Calculations on Ag2AlF5 [Immm] with PET-MAD-S 1.6 (machine-learned potential) yield a shear modulus (Hill average) of 22.83 GPa, a Young's modulus (Hill average) of 62.09 GPa, a Poisson's ratio (Hill average) of 0.360, a longitudinal speed of sound in a polycrystal of 4.379 km/s, a transverse speed of sound in a polycrystal of 2.050 km/s and an elastic Debye temperature of 292.9 K. Calculations on In2LuAlSe6 [R3, rhombohedral] with MACE-MPA-0+D3(BJ) (machine-learned potential) yield a shear modulus (Hill average) of 21.24 GPa, a Young's modulus (Hill average) of 57.34 GPa, an elastic constant C11 of 94.54 GPa, an elastic constant C12 of 51.89 GPa, an elastic constant C13 of 47.56 GPa and an elastic constant C33 of 90.00 GPa. With MACE-MPA-0 (machine-learned potential), we obtain for RhNi2Zn3 [P4/mmm, tetragonal] a shear modulus (Hill average) of 55.18 GPa, a Young's modulus (Hill average) of 147.0 GPa, an elastic constant C11 of 170.9 GPa, an elastic constant C12 of 134.5 GPa, an elastic constant C13 of 127.3 GPa and an elastic constant C33 of 190.4 GPa. With DFT-PBEsol, we obtain for Li2BaSrP2 [Imm2, orthorhombic] a shear modulus (Hill average) of 33.85 GPa, a Young's modulus (Hill average) of 81.15 GPa, a highest zone-centre vibration of the computed cell of 418.5 cm⁻¹, an energy of mixing from LiBaP and LiSrP in the P63/mmc structure of 9.465 meV/atom, a Poisson's ratio (Hill average) of 0.199 and a longitudinal speed of sound in a polycrystal of 5.005 km/s. With PET-OMat-S (machine-learned potential), we obtain for Ag3CuS2 [R-3m] a shear modulus (Hill average) of 9.81 GPa, a Young's modulus (Hill average) of 27.50 GPa, an elastic constant C11 of 67.87 GPa, an elastic constant C12 of 43.89 GPa, an elastic constant C13 of 40.62 GPa and an elastic constant C33 of 46.90 GPa. With PET-OMAD-S (machine-learned potential), we obtain for CsNaMgSe2 [I-4m2, tetragonal] a shear modulus (Hill average) of 11.70 GPa, a Young's modulus (Hill average) of 29.40 GPa, an elastic constant C11 of 45.86 GPa, an elastic constant C12 of 11.62 GPa, an elastic constant C13 of 9.21 GPa and an elastic constant C33 of 32.07 GPa. Calculations on Mg2NiAg3 [R-3m, rhombohedral] with PET-OMat-S (machine-learned potential) yield a shear modulus (Hill average) of 29.11 GPa, a Young's modulus (Hill average) of 77.82 GPa, an elastic constant C11 of 127.1 GPa, an elastic constant C12 of 65.38 GPa, an elastic constant C13 of 51.71 GPa and an elastic constant C33 of 124.8 GPa. Calculations on Ta10CoCu [C2/m, monoclinic] with EAM (force field) yield a shear modulus (Hill average) of 52.93 GPa, a Young's modulus (Hill average) of 143.2 GPa, a highest zone-centre vibration of the computed cell of 177.6 cm⁻¹, an energy of mixing from Ta5Cu and Ta5Co in the Cmmm structure of -0.212 meV/atom, a Poisson's ratio (Hill average) of 0.353 and a longitudinal speed of sound in a polycrystal of 3.845 km/s. With MACE-MPA-0 (machine-learned potential), we obtain for ZrCu4Sn [F-43m] (remark: doubtful: the cell is unstable against strain in DFT) a shear modulus (Hill average) of 15.24 GPa, a Young's modulus (Hill average) of 43.49 GPa, an elastic constant C11 of 112.0 GPa, an elastic constant C12 of 92.96 GPa, an elastic constant C44 of 20.93 GPa and a Poisson's ratio (Hill average) of 0.427. Calculations on GaAlIn2SbAs3 [Pmm2, orthorhombic] with DFT-PBEsol yield a shear modulus (Hill average) of 29.84 GPa, a Young's modulus (Hill average) of 76.28 GPa, a Poisson's ratio (Hill average) of 0.278, a Vickers hardness (empirical estimate) of 4.506 GPa, a longitudinal speed of sound in a polycrystal of 4.314 km/s and a transverse speed of sound in a polycrystal of 2.392 km/s. Calculations on Pb2CdSnSe4 [R-3m, rhombohedral] with DFT-PBEsol yield a shear modulus (Hill average) of 24.75 GPa, a Young's modulus (Hill average) of 65.05 GPa, an elastic constant C11 of 88.74 GPa, an elastic constant C12 of 41.22 GPa, an elastic constant C13 of 45.84 GPa and an elastic constant C33 of 81.18 GPa. Calculations on AuAgF6 [P312, trigonal] with DFT (LDA) yield a shear modulus (Hill average) of 15.74 GPa, a Young's modulus (Hill average) of 43.29 GPa, an elastic constant C11 of 62.40 GPa, an elastic constant C12 of 44.59 GPa and an elastic constant C13 of 61.19 GPa. Calculations on ErMnFe4 [F-43m] with PET-OMat-S (machine-learned potential) yield a shear modulus (Hill average) of 56.69 GPa, a Young's modulus (Hill average) of 139.2 GPa, an elastic constant C11 of 153.2 GPa, an elastic constant C12 of 50.94 GPa, an elastic constant C44 of 60.75 GPa and a Poisson's ratio (Hill average) of 0.227. With PET-MAD-S 1.6 (machine-learned potential), we obtain for BaAuIn3 [I4mm, tetragonal] a shear modulus (Hill average) of 22.54 GPa, a Young's modulus (Hill average) of 59.13 GPa, an elastic constant C11 of 81.27 GPa, an elastic constant C12 of 23.52 GPa, an elastic constant C13 of 48.12 GPa and an elastic constant C33 of 73.87 GPa. With DFT-PBEsol, we obtain for MgCaSe2 [R3m] a shear modulus (Hill average) of 5.69 GPa, a Young's modulus (Hill average) of 16.27 GPa, an elastic constant C11 of 51.19 GPa, an elastic constant C12 of 30.97 GPa and an elastic constant C13 of 30.36 GPa. With PET-OMat-S (machine-learned potential), we obtain for CdIn4Sb4S [R3m, rhombohedral] a shear modulus (Hill average) of 15.74 GPa, a Young's modulus (Hill average) of 41.64 GPa, an elastic constant C11 of 64.00 GPa, an elastic constant C12 of 28.96 GPa, an elastic constant C13 of 23.31 GPa and an elastic constant C33 of 73.71 GPa. With PET-OMat-S (machine-learned potential), we obtain for NaCuS [P63/mmc, hexagonal] a shear modulus (Hill average) of 23.88 GPa, a Young's modulus (Hill average) of 61.25 GPa, an elastic constant C11 of 133.6 GPa, an elastic constant C12 of 63.48 GPa, an elastic constant C13 of 18.72 GPa and an elastic constant C33 of 42.35 GPa. With PET-MAD-S 1.6 (machine-learned potential), we obtain for SrPt3P [P4mm] a shear modulus (Hill average) of 54.62 GPa, a Young's modulus (Hill average) of 144.4 GPa, an elastic constant C11 of 190.5 GPa, an elastic constant C12 of 84.26 GPa, an elastic constant C13 of 111.4 GPa and an elastic constant C33 of 234.7 GPa. Calculations on MgScGaO4 [Imma, orthorhombic] with DFT-PBEsol yield a shear modulus (Hill average) of 87.58 GPa, a Young's modulus (Hill average) of 224.8 GPa, a Poisson's ratio (Hill average) of 0.283, a longitudinal speed of sound in a polycrystal of 8.088 km/s and a transverse speed of sound in a polycrystal of 4.447 km/s. With PET-OMat-S (machine-learned potential), we obtain for NbRhCo2Ni2 [Imm2, orthorhombic] a shear modulus (Hill average) of 97.81 GPa, a Young's modulus (Hill average) of 253.3 GPa, a highest zone-centre vibration of the computed cell of 390.3 cm⁻¹, an energy of mixing from NbRhNi4 and NbRhCo4 in the F-43m structure of 18.39 meV/atom, a Poisson's ratio (Hill average) of 0.295 and a longitudinal speed of sound in a polycrystal of 5.905 km/s. With PET-OMat-S (machine-learned potential), we obtain for CaPdRuGe2 [I-4m2, tetragonal] a shear modulus (Hill average) of 49.21 GPa, a Young's modulus (Hill average) of 126.5 GPa, an elastic constant C11 of 163.9 GPa, an elastic constant C12 of 70.11 GPa, an elastic constant C13 of 67.21 GPa and an elastic constant C33 of 146.5 GPa. Calculations on KCdBiCl6 [P312, trigonal] with PET-OMAD-S (machine-learned potential) yield a shear modulus (Hill average) of 5.11 GPa, a Young's modulus (Hill average) of 13.68 GPa, an elastic constant C11 of 29.89 GPa, an elastic constant C12 of 18.03 GPa, an elastic constant C13 of 10.08 GPa and an elastic constant C33 of 12.07 GPa. Calculations on Ba2AlGa3Te8 [P-42m] with HISS yield a shear modulus (Hill average) of 14.20 GPa, a Young's modulus (Hill average) of 35.55 GPa, a highest zone-centre vibration of the computed cell of 337.8 cm⁻¹, an energy of mixing from BaAl2Te4 and BaGa2Te4 in the P4/nbm structure of -0.078 meV/atom, a Poisson's ratio (Hill average) of 0.252 and a longitudinal speed of sound in a polycrystal of 2.887 km/s. With PET-OMAD-S (machine-learned potential), we obtain for Sc2RhZn [Fm-3m, cubic] a shear modulus (Hill average) of 41.16 GPa, a Young's modulus (Hill average) of 110.0 GPa, an elastic constant C11 of 149.8 GPa, an elastic constant C12 of 92.34 GPa, an elastic constant C44 of 52.37 GPa and a Poisson's ratio (Hill average) of 0.336. With PET-OMat-S (machine-learned potential), we obtain for LiCrSe2 [R3m] a shear modulus (Hill average) of 12.77 GPa, a Young's modulus (Hill average) of 35.20 GPa, an elastic constant C11 of 95.12 GPa, an elastic constant C12 of 30.47 GPa, an elastic constant C13 of 22.57 GPa and an elastic constant C33 of 93.36 GPa. With PET-MAD-S 1.6 (machine-learned potential), we obtain for Ti2TaWN2 [P4mm, tetragonal] a shear modulus (Hill average) of 81.98 GPa, a Young's modulus (Hill average) of 215.1 GPa, an elastic constant C11 of 347.3 GPa, an elastic constant C12 of 203.2 GPa, an elastic constant C13 of 166.4 GPa and an elastic constant C33 of 166.7 GPa. With PET-OMat-S (machine-learned potential), we obtain for BaPt2Cd [R-3m] a shear modulus (Hill average) of 23.54 GPa, a Young's modulus (Hill average) of 61.52 GPa, an elastic constant C11 of 129.9 GPa, an elastic constant C12 of 63.19 GPa, an elastic constant C13 of 10.23 GPa and an elastic constant C33 of 82.27 GPa. Calculations on Ta6AgAu3 [Amm2, orthorhombic] with EAM (force field) (remark: doubtful: it relaxed to a cell whose proportions differ from the given one's by over 8%) yield a shear modulus (Hill average) of 44.41 GPa, a Young's modulus (Hill average) of 121.5 GPa, a highest zone-centre vibration of the computed cell of 160.3 cm⁻¹, an energy of mixing from Ta3Au2 and Ta3Ag2 in the I4/mmm structure of -5.822 meV/atom, a Poisson's ratio (Hill average) of 0.368 and a longitudinal speed of sound in a polycrystal of 3.612 km/s. Calculations on Ta2S5 [C2/c, monoclinic] with SevenNet-l3i5+D3(BJ) (machine-learned potential) yield a shear modulus (Hill average) of 29.88 GPa, a Young's modulus (Hill average) of 77.38 GPa, a Poisson's ratio (Hill average) of 0.295, a longitudinal speed of sound in a polycrystal of 4.098 km/s, a transverse speed of sound in a polycrystal of 2.210 km/s and an elastic Debye temperature of 269.4 K. Calculations on Sr2AgZn [Fm-3m, cubic] with MACE-MPA-0 (machine-learned potential) yield a shear modulus (Hill average) of 14.80 GPa, a Young's modulus (Hill average) of 36.57 GPa, an elastic constant C11 of 40.67 GPa, an elastic constant C12 of 14.17 GPa, an elastic constant C44 of 15.94 GPa and a Poisson's ratio (Hill average) of 0.235. Calculations on AgCuCdGeSe4 [I-4, tetragonal] with DFT-PBEsol yield a shear modulus (Hill average) of 19.10 GPa, a Young's modulus (Hill average) of 51.91 GPa, an elastic constant C11 of 78.65 GPa, an elastic constant C12 of 55.17 GPa, an elastic constant C13 of 53.10 GPa and an elastic constant C33 of 72.30 GPa. With hybrid DFT (HSE06), we obtain for Ru4Ni3PdP4 [P-43m, cubic] a shear modulus (Hill average) of 102.3 GPa, a Young's modulus (Hill average) of 269.8 GPa, a highest zone-centre vibration of the computed cell of 465.4 cm⁻¹, an energy of mixing from RuPdP and RuNiP in the F-43m structure of 16.09 meV/atom, a Poisson's ratio (Hill average) of 0.319 and a longitudinal speed of sound in a polycrystal of 6.659 km/s.